Simulation summary

At the r2SCAN ΔSCF on r2SCAN+rVV10 geometries level, a C atom (in C4H12NO3Si; bonded to 3 H and N) of the adsorbed product of the step O-SiMe2(NMe2)* + O3 → O-SiMe2(NMeCH2-OOOH)* (earlier: SiMe2(NMe2)2 binds at O-H and loses NMe2 as HNMe2) on α-cristobalite SiO2(101) with 4.9 Q³ silanols/nm² (adsorption density 0.61 nm⁻²) (remark: not checked against measurements; the product may have lower forms) shows a ΔBE(C 1s) relative to C bonded to 3 H and 1 N in Me2Si(NMe2)2(g) of 0.51 eV, an initial-state C 1s binding-energy shift vs. C bound to 3 H and N in gas-phase bis(dimethylamino)dimethylsilane of 1.16 eV and a C 1s ΔE_B, final-state part (ref. C bonded to 3 H and 1 N in SiMe2(NMe2)2 gas) of -0.65 eV.